According to PBE+D3(BJ), neutral V_Zr (site 2 of 3) in Zr2S3Se (space group P-3m1) (36-atom simulation cell) has an average displacement of first-nearest-neighbor atoms away from the defect site of -0.249 angstrom and a max. displacement of host atoms of 1.044 angstrom.
At the DFT-PBE level, neutral Se_Pb (site 2 of 2) in Pb3SSe2 (space group Immm) (30-atom simulation cell) shows an average displacement of first-nearest-neighbor atoms away from the defect site of -0.128 angstrom and a max. displacement of host atoms of 0.404 angstrom.
According to DFT-PBE, neutral V_Hg in Cs2PdHgI6 (space group I4/mmm) (40-atom simulation cell) has an average displacement of first-nearest-neighbor atoms away from the defect site of 0.649 angstrom and a max. displacement of host atoms of 0.649 angstrom.
According to DFT-PBEsol, neutral V_C (next to 4 Ge) in GeSiC2 (space group P3m1) (32-atom simulation cell) has an average displacement of first-nearest-neighbor atoms away from the defect site of -0.032 angstrom and a max. displacement of host atoms of 0.061 angstrom.
At the DFT-PBEsol level, neutral V_Ti (next to 4 C and 2 N) in Ti2CN (space group P4/mmm) (32-atom simulation cell) shows an average displacement of first-nearest-neighbor atoms away from the defect site of 0.049 angstrom and a max. displacement of host atoms of 0.073 angstrom.
At the DFT-PBE level, neutral V_Ta in ScTaMo4 (space group F-43m) (24-atom simulation cell) shows an average displacement of first-nearest-neighbor atoms away from the defect site of 0.010 angstrom and a max. displacement of host atoms of 0.018 angstrom.
According to DFT-r2SCAN, neutral V_Zr in ZrNbC2 (space group R-3m) (28-atom simulation cell) has an average displacement of first-nearest-neighbor atoms away from the defect site of 0.065 angstrom and a max. displacement of host atoms of 0.093 angstrom.
At the DFT-PBE level, neutral V_Si (site 1 of 2) in PtPdSi2 (space group P2_1/m) (32-atom simulation cell) shows an average displacement of first-nearest-neighbor atoms away from the defect site of 0.010 angstrom and a max. displacement of host atoms of 0.084 angstrom.
According to rVV10, neutral V_S in WMoSTe3 (space group P3m1) (24-atom simulation cell) has an average displacement of first-nearest-neighbor atoms away from the defect site of -0.031 angstrom and a max. displacement of host atoms of 0.047 angstrom.
At the DFT-PBE level, neutral V_Ge (next to 2 Ge and 2 Si) in GeSi2 (space group P-1) (24-atom simulation cell) shows an average displacement of first-nearest-neighbor atoms away from the defect site of -0.166 angstrom and a max. displacement of host atoms of 0.413 angstrom.
According to DFT-r2SCAN, neutral V_Cd (site 1 of 2) in SrCaCd4P4 (space group C2/m) (30-atom simulation cell) has an average displacement of first-nearest-neighbor atoms away from the defect site of 0.023 angstrom and a max. displacement of host atoms of 0.254 angstrom.
At the PBE+D3(BJ) level, a neutral Cr-on-V antisite in CrVS4 (space group P-6m2) (24-atom cell) shows an average displacement of first-nearest-neighbor atoms away from the defect site of -0.031 angstrom and a max. displacement of host atoms of 0.031 angstrom.
At the DFT (LDA) level, a neutral Hf vacancy (site 1 of 2) in Hf3TiC4 (space group R-3m) (32-atom cell) shows an average displacement of first-nearest-neighbor atoms away from the defect site of 0.074 angstrom and a max. displacement of host atoms of 0.080 angstrom.
At the PBE+D3(BJ) level, neutral Se_Te (next to 2 Bi and 1 Sb) in BiSb3Se3Te3 (space group Pm) (40-atom simulation cell) shows an average displacement of first-nearest-neighbor atoms away from the defect site of -0.027 angstrom and a max. displacement of host atoms of 0.044 angstrom.
At the DFT-r2SCAN level, neutral V_P (site 3 of 3) in InGa2P3 (space group P2_1) (24-atom simulation cell) shows an average displacement of first-nearest-neighbor atoms away from the defect site of -0.096 angstrom and a max. displacement of host atoms of 0.489 angstrom.
According to DFT-PBE, neutral V_Sn in Sn3In (space group Pm-3m) (32-atom simulation cell) has an average displacement of first-nearest-neighbor atoms away from the defect site of -0.060 angstrom and a max. displacement of host atoms of 0.105 angstrom.